DFT results

## amorphous SiO2 with 2.1 OSiMe3 and 2.1 OH per nm², band of the antisymmetric Si-C stretch of CH3 bonded to Si (mixed with the rock of CH3 bonded to Si; 5 modes per cell), 1.5 nm² cell
rev-vdW-DF2 results
remark: such values missed their lab check in r2SCAN+rVV10; one small patch, and a learned potential made the glass; less sure, as it couples to atoms that were held
intensity-weighted band center in the harmonic approximation: 674 1/cm

## a-InGaZnO4 (6.9 OH/nm²), gain peak (mostly the torsion of OH bonded to Mo) in the infrared difference spectrum (after less before, reacting groups only, field normal to the surface, 20 cm-1 line width) of the step O-MoO2Cl* + H2O → O-MoO2(OH)* + HCl (earlier: MoO2Cl2 binds at O-H and loses Cl as HCl), computational cell 1.2 nm² in area
r2SCAN+rVV10 results
remark: such values missed their lab check in r2SCAN+rVV10; one small patch, and a learned potential made the glass; the product may have lower forms
harmonic frequency: 1278 1/cm

## β-Si3N4(10-10) with 4.5 NH2 and 4.5 NH per nm², band of the scissor of NH2 bonded to Hf and Si (mixed with the scissor of NH2 bonded to Si; one mode per cell) at the reacting site after the step N-H* + Hf(NMe2)4 → N-Hf(NMe2)3* + HNMe2, 1.3 nm² cell
PBEsol results
remark: such values missed their lab check in r2SCAN+rVV10; the product may have lower forms
harmonic frequency: 1511 1/cm

## HfO2 (space group Pca21), Ti on Hf's site next to interstitial O, charge 0, at a 3-fold site of O, C1 symmetry, local vibrational mode: the only one, mainly a stretch of O-O
r2SCAN results
remark: its lab check passed, but had no case like this; the structure may be metastable in r2SCAN
harmonic vibrational frequency: 951 1/cm
harmonic vibrational frequency with ¹⁸O substituted for ¹⁶O at the defect O atom: 925 1/cm
localized-mode frequency in the harmonic approximation with an O at 1.44 Å from the defect's O labeled as ¹⁸O rather than ¹⁶O: 926 1/cm